crystal  symmetry  case  theory  density of states within about 0.4 eV of the Fermi energy [states/eV per atom]
triclinic Mg6Y4Si3Ge  P1, #1  -  HSE06  0.395
tetragonal La5CSe4  I4, #79  Te_{Se}, 1 out of 12  r²SCAN  0.466